DFT results

Ta4Nb3VC8 (tantalum niobium vanadium carbide) (P2/m), neutral O_i, supercell of 32 atoms by r²SCAN+D3(BJ) → DOS within ~0.4 eV of E_F 0.329 states/eV per atom